First-principles data

Crystal	Symmetry	System	Functional	Remark	Result
TaW2Mo8	C2/m, monoclinic	-	r²SCAN	-	density of states within about 0.4 eV of the Fermi level 0.498 states/eV per atom
TiNbSb	Pnma, orthorhombic	-	MS0	-	density of states within about 0.4 eV of the Fermi level 0.524 states/eV per atom; energy relative to the I4mm structure -39.09 meV/atom
Ti6Mn5Al	Immm, orthorhombic	-	MS-PBEl	-	density of states within about 0.4 eV of the Fermi level 0.943 states/eV per atom
CuMn2O4	Fd-3m	spins tetrahedral	GGA-PBEsol	-	density of states within about 0.4 eV of the Fermi level 0.658 states/eV per atom; largest spin moment on one atom 2.423 μB; energy relative to the parallel start 99.07 meV per Mn atom
niobium triselenide	P21/m, monoclinic	-	rev-vdW-DF2	doubtful	density of states within about 0.4 eV of the Fermi level 0.338 states/eV per atom
AuAg2Sn3	P63/mmc	on the lattice of AuCu2Sn3	GGA-PBEsol	-	density of states within about 0.4 eV of the Fermi level 0.307 states/eV per atom
CeNiAlGa3	Cmcm, orthorhombic	same cell size and shape as CeNiAlSi3	optB88-vdW+SOC	-	density of states within about 0.4 eV of the Fermi level 1.213 states/eV per atom
Sr2Ni2SnSi3	Cm	+1.5% uniaxial strain along [100], other dimensions held	vdW-DF-C09	-	density of states within about 0.4 eV of the Fermi level 0.465 states/eV per atom
TiSn3S7Te	P3m1, trigonal	-1.2% uniaxial deformation along [11-20]	rev-vdW-DF2	doubtful: the average over energy may be far from the value at the Fermi level itself, and can even change the other way	density of states within about 0.4 eV of the Fermi level 0.344 states/eV per atom
Ni2GeS4	Fd-3m, cubic	ε_biax = -1.5% in the (001) plane	GGA-PBEsol	-	density of states within about 0.4 eV of the Fermi level 0.646 states/eV per atom; energy relative to the unstrained cell 1.428 meV/atom; mean in-plane stress, positive in tension -0.773 GPa
FeIn2SnO6	R-3	spins ferromagnetic	PBEsol+U	-	density of states within about 0.4 eV of the Fermi level 0.259 states/eV per atom; spin polarisation near the Fermi level -85.73 %; largest spin moment on one atom 3.990 μB
ordered LuAs0.125P0.375Sb0.5	I4/mmm, tetragonal	-	GGA-PBEsol	-	density of states within about 0.4 eV of the Fermi level 0.138 states/eV per atom